First-principles data

formula & symmetry & system & functional & remark & E_form [eV] \\
\hline
half-Heusler MgCuSn & - & neutral Cu vacancy, 24-atom cell, from the pure elements & DFT (PBE) & doubtful & 0.75 \\
Si6C5Ge & P1 & neutral Si vacancy (site 4 of 6), 24-atom cell, from the pure elements & DFT (PBE) & doubtful: it includes the strain energy of another functional's geometry & 0.35 \\
δ-molybdenum mononitride & P63mc & neutral Mo vacancy (site 2 of 2), 32-atom cell, Mo-rich & DFT (PBE) & - & 0.98 \\
hexagonal TiMo3N4 & P63/mmc & neutral N vacancy (next to 6 Mo), 32-atom cell, from the pure elements & DFT (PBEsol) & - & 2.18 \\
tetragonal GeSi2N4 & I-42d & neutral Si vacancy, 28-atom cell, from the pure elements & DFT-LDA & doubtful: it includes the strain energy of another functional's geometry & 11.12 \\
monoclinic Pb5Sn3Se8 & P2/m & neutral Se vacancy (site 3 of 5), 32-atom cell, from the pure elements & PET-OMat-S (machine-learned potential) & - & 2.09 \\
CuBiSCl2 & Cmcm & neutral Bi interstitial, 30-atom cell, from the pure elements & r2SCAN+rVV10 & doubtful: it includes the strain energy of another functional's geometry & 3.67 \\
trigonal Y3Sc2GaN6 & P3m1 & neutral Y vacancy (site 3 of 3), 36-atom cell, from the pure elements & DFT (PBE) & doubtful: it includes the strain energy of another functional's geometry & 8.16 \\